β-Ga2O3 (C2/m), In on Ga's site next to Ti on Ga's site, charge +1, on the Ga site with 6 O at 1.94 to 2.07 Å, atom: Ti with 6 O at 1.87 to 2.09 Å, part of the defect by PBEsol ΔSCF on r2SCAN geometries (remark: such values missed their lab check, which had only other elements; less sure, as charge may have moved towards the hole) => Ti 2p BE shift referenced to the titanium-on-gallium defect with charge +1 -0.03 eV